DFT results

Task: estimate the DFT (PBEsol) result for cubic Ag2SeO4 in Fd-3m, No. 227.
Answer: net spin moment 0.00 μ_B/atom

Q: What does r2SCAN meta-GGA give for cubic SrMgNi4 in F-43m, No. 216?
A: The net spin moment is 0.24 μ_B/atom.